| Formula | Case | Functional | Remark | Result |
|---|---|---|---|---|
| In vacancy near the Al2O3/As-terminated In0.5Ga0.5As(001) interface | In0.5Ga0.5As side of interface 2, 8.4 Å in, lower (001) face of In0.5Ga0.5As with As termination against Al2O3, 4 As first neighbours | HSE | one site in one model; one charge is only metastable; the defect moves or rebonds away from this site; not converged with the cell's size; this method missed its lab check | E(+2/+1) − EV, with EV of In0.5Ga0.5As -0.17 eV; thermodynamic transition level (+2/+1), energy below the conduction band edge of In0.5Ga0.5As 0.69 eV; thermodynamic transition level ε(+2/+1) relative to the valence band maximum of amorphous Al2O3 3.42 eV; trap depth below the conduction band of amorphous Al2O3, +2/+1 transition 2.02 eV; E(+1/0) − EV, with EV of In0.5Ga0.5As 0.74 eV; thermodynamic transition level (+1/0), energy below the conduction band edge of In0.5Ga0.5As -0.22 eV |
| In vacancy near the pseudomorphic In0.5Ga0.5As/InP(001) interface | in the InP, 0.8 Å away from interface 1, site bonded to 2 arsenic and 2 phosphorus atoms | TASK | one site in one model; one charge is only metastable; the defect moves or rebonds away from this site; not converged with the cell's size; the same calculation in HSE06 missed its lab check | E(+3/+1) − EV, with EV of In0.5Ga0.5As -0.22 eV; E(+2/+1) − EV, with EV of In0.5Ga0.5As -0.43 eV |